Zr10Si3Sb3 (space group #189); DFT-r2SCAN; states at Fermi level with spin-orbit coupling 0.56 per eV per atom